Calculated properties

- CaAs (P63/mmc): r²SCAN+rVV10 width of the hyperbolic range of photon energy 1.65 eV, chroma C* 10, lightness L* 67, redness a* 9, yellowness b* -6, least plasma energy over polarisations 1.09 eV